Calculated properties

crystal & case & functional & remark & change in slab spin moment due to the molecular overlayer (ferromagnetic state) [μB per molecule] \\
\hline
unmodified cobalt (0001) & ordered monolayer of the alkyne C8H6 (R-C≡CH → RCC* + ½ H2, R = phenyl), surface density 3.17 molecules per nm², 1 in each cell & BEEF-vdW on rev-vdW-DF2 geometries & not checked against measurements; uncertain by about 0.2 μB & -1.4 \\
unmodified nickel (111) & ordered monolayer of the amine C4H11N (R-NH2 → RNH2*, R = butyl), surface density 5.5 molecules per nm², 2 in each cell & optB88-vdW on rev-vdW-DF2 geometries & not checked against measurements; uncertain by about 0.2 μB & -0.2 \\